underdense amorphous InGaZnO4 of density 4.75 g/cm³, In atom (neighbours O at 2.07, 2.10, 2.14, 2.22 and 2.24 Å; nearest metal Zn at 3.17 Å; 4.54 Å from the defect) at an O vacancy (charge +1; the missing O was bonded to 2 In and 1 Ga; nearest metals Ga at 1.8 Å, In at 2.3 Å, In at 2.6 Å, Zn at 2.7 Å and Ga at 3.1 Å) | HSE06 on r2SCAN geometries (remark: not checked against measurements; a learned potential made the glass; this method's Ga and In couplings were 30 to 70% too small in two measured radicals; the isotropic part lacks core polarization; this form is never the stable one in HSE06) | isotropic hyperfine constant A_iso of ¹¹⁵In 82.4 MHz | ¹¹⁵In hyperfine interaction along the principal axis of weakest coupling 80.6 MHz | ¹¹⁵In HFCC (intermediate-magnitude principal component) 81.2 MHz | largest-magnitude principal value of the ¹¹⁵In hyperfine tensor 85.4 MHz